First-principles data

formula, space group, system, functional, remark, result
BaAg2Sn2, I4/mmm, -, PBEsol, -, D(E) averaged from about 0.4 eV below to about 0.4 eV above EF 0.386 states/eV per atom
Sc5GaN6, Pmmm, "neutral Sc vacancy (site 2 of 3), 48-atom cell", r2SCAN+D3(BJ)-ATM, "doubtful: the moment doesn't fit the electron count, so bands are partly filled on this k-mesh", total spin moment per cell 1.182 μ_B; maximum site-projected spin moment 0.227 μ_B
Hf4RhIn, P4/mmm, "(110) surface, 6.8 Å film", PBEsol, -, calculated band gap 0.00 eV
ZnGePAs, Cc, "Se_P, substituted fraction x = 1/8", HSE06, doubtful: it includes the strain energy of another functional's geometry, substitutional energy 0.81 eV